CdC4HO4N3·2H2O (space group P21/c) was studied in r²SCAN+rVV10, where its theoretical density equals 2.68 g/cm^3, its E_compound − E_competing phases equals 185 meV atom⁻¹ and its cohesive energy equals 4.70 eV atom⁻¹.

The (10-12) surface of Ag2CO3 (space group P31c) was studied in r²SCAN (remark: perhaps lowered by a distortion), where its E_surf equals 0.3 J/m^2.

Within r²SCAN+rVV10, rhombohedral Li7NbO6 (space group R3) is found to have a magnetization M of 0.0 μ_B/atom.

orthorhombic PbSnS2 (space group Pmc21) was studied in r²SCAN+rVV10, where its magnetization M equals 0.0 μ_B/atom.

Within r²SCAN+rVV10, the (221) surface of A15 Mo3Si (space group Pm-3n) is found to have a work function of 4.3 eV.

The (11-20) surface plane of rhombohedral CdZn4Se5 (space group R3m) was studied in r²SCAN+rVV10, where its ionization potential (IP) equals 6.0 eV.

Within r²SCAN, rhombohedral Ti8C2N3 (space group R-3m) is found to have a shear modulus of elasticity of 116 GPa and a Young's modulus E of 291 GPa.

orthorhombic MnNi5 (space group Cmmm) (double counting: fixed, kelvin: 600) was studied in r²SCAN+DMFT at 600 K with a fixed double counting, where its proportion of states on the magnetic ions at the poorer edge of the DMFT band gap, defined as 0 if the gap is absent or set by a broad band equals 0.00 %.

Within r²SCAN, orthorhombic NaWO2(AsO4) (space group Pna21) is found to have an E_ST (hole) of 0.861 eV and an energy of the self-trapped hole level above the valence band maximum of 2.23 eV.

Pt7Ag3 (space group Amm2) was studied in MS2, where its theoretical energy gap equals 0.0 eV.

Experimentally, PbS (Fm-3m) has a bulk modulus of 62 GPa (298 K, adiabatic). Within r²SCAN+rVV10, galena (PbS) (space group Fm-3m) is found to have a bulk modulus B of 61 GPa.

tetragonal MgCdZn2Te4 (space group I-4) was studied in r²SCAN+rVV10 (remark: no self-trapped carrier was found), where its E_ST (hole) equals 0.00 eV.